{"compound": "amorphous InGaZnO4", "system": "Zn atom (bonded to 4 O; to 3 O without the defect; 2.69 Å from the defect) at interstitial H (charge +1; as a hydroxyl; nearest metals Ga at 2.5 Å, Zn at 2.5 Å, Zn at 2.7 Å, Ga at 2.7 Å and Ga at 2.8 Å)", "method": "HSE06 on r²SCAN geometries", "remark": "such values missed their lab check; a learned potential made the glass; includes a lasting rearrangement of the glass", "⁶⁷Zn quadrupolar coupling constant C_Q [MHz]": 42.2}